DFT results

At the r2SCAN meta-GGA level, Ti₁₅Li₁₃C₁₃₅ [Cmmm, orthorhombic] shows a total magnetic moment per atom of 0.00 Bohr magnetons per atom.
According to r2SCAN+U, Sr2FeCrO5 [P63/mmc] has a calculated density of 4.57 g/cc.
At the r2SCAN+U level, Ti₃Al₂O₅ [Pmma, orthorhombic] shows a total magnetic moment per atom of 0.00 Bohr magnetons per atom.
At the r2SCAN meta-GGA level, Fe8B15C [P1] shows a total magnetic moment per atom of 0.00 Bohr magnetons per atom.
According to r2SCAN meta-GGA, Ga₃CuO₆ [P-31m, trigonal] has a mean atomic volume of 10.2 A^3/atom.
At the r2SCAN+rVV10 level, Ta₂CoS₆ [P-1, triclinic] shows a total magnetic moment per atom of 0.00 Bohr magnetons per atom.
At the r2SCAN meta-GGA level, Ag₃VO₄ (silver orthovanadate) [P2₁2₁2₁, orthorhombic] shows a formation energy per atom of -1.24 eV/atom.
According to r2SCAN+U, V₂TiO₄ [P-3m1, trigonal] has a mean atomic volume of 11.8 A^3/atom.